Simulation summary

Q: What does HSE06 give for orthorhombic Po2Ru in Pnnm (remark: without spin-orbit coupling)?
A: The theoretical energy gap is 0.21 eV.